Calculated properties

## α-cristobalite SiO2 (101) with silanol number αOH = 4.9 nm⁻² (single silanols), surface O atom (bonded to Si, and to Hf of the adsorbate; 0.4 Å below the adsorbate-free surface's top heavy atom) beside the adsorbed product of the step O-H* + Hf(NEtMe)4 → O-Hf(NEtMe)3* + HNEtMe, surface coverage 0.61 nm⁻²
PBEsol ΔSCF on r²SCAN+rVV10 geometries results
remark: its lab check passed, but had no case like this; the product may have lower forms
O 1s core ionization energy (relative to the vacuum level of the surface with no adsorbate, calibrated using one experimental peak): 536.36 eV
O 1s core-level shift with respect to the substrate line: -1.58 eV

## a-Al2O3 functionalized with OH at 7.2 groups/nm², surface O atom (bonded to 3 Al; accepting an H bond from O; 2.9 Å below the adsorbate-free surface's top heavy atom) beside intact adsorbed TiI4, surface coverage 0.90 nm⁻²
PBEsol ΔSCF on r²SCAN+rVV10 geometries results
remark: its lab check passed, but had no case like this; one small patch, and a learned potential made the glass; the surface is metastable, as it has a lower form; partly dissociated, with a bond stretched by over 18%; a bond of the surface opens
O 1s core ionization energy (relative to the vacuum level of the surface with no adsorbate, calibrated using one experimental peak): 536.00 eV
O 1s core-level shift with respect to the substrate line: -0.04 eV